| Crystal | System | Functional | Remark | Change in adsorption energy relative to the clean surface (positive = weaker binding) [eV] |
|---|---|---|---|---|
| COOH on Ru(0001) precovered with 1.3 ethylbenzene molecules per nm² | 1.59 nm² cell, PhEt: ethylbenzene | r2SCAN+rVV10//rev-vdW-DF2 | the same calculation in rev-vdW-DF2 missed its lab check on clean surfaces; the clean surface's cell may differ in width | -0.30 |
| Mo((CH3)3CN)2(N(CH3)2)2 adsorbed on Mo(110) precovered with 14.3 Zn per nm² | 1.75 nm² cell | optB88-vdW//rev-vdW-DF2 | the same calculation in rev-vdW-DF2 missed its lab check on clean surfaces; it binds differently on the clean surface | 3.25 |
| O2 adsorbed on Rh(111) precovered with 11.9 O per nm² | 1.01 nm² cell | optB88-vdW//rev-vdW-DF2 | the same calculation in rev-vdW-DF2 missed its lab check on clean surfaces; an adsorbed state may be short-lived | 1.38 |